First-principles data

Formula  Space group  Case  Functional  Remark  Result  experiment
TaVS5  I4mm  at 1.5 GPa  DFT-PBEsol  -  calculated band gap 0.0 eV  -
BaCdOS  Cmcm  on the lattice of BaZnOS  DFT-PBEsol  without LO-TO splitting  highest zone-center phonon frequency 591 cm-1  -
tetragonal MgZnTe2  P-4m2  -  DFT (LDA)  -  static dielectric constant 10  -
rhombohedral InBNAs  R3m  -  PET-OMat-S (machine-learned potential)  -  volume 15 Å³/atom  -
orthorhombic In2GaAlAs4  Pmm2  (100) biaxial strain, ε = +1%  PET-OMat-S (machine-learned potential)  -  volume 27 Å³/atom  -
spinel MnV2O4  -  -  DFT-PBE  not the ground state  net magnetic moment 1.3 μB/atom  saturation moment per atom 0.293 μB (spinel, 4 K)
monoclinic TaTiV2O8  Cm  (001) biaxial strain, ε = -2%  CHGNet 0.3.0 (machine-learned potential)  -  volume 12 Å³/atom  -
trigonal Zn2GeSe3  P3m1  -  LDA+SOC  -  calculated band gap 0.7 eV  -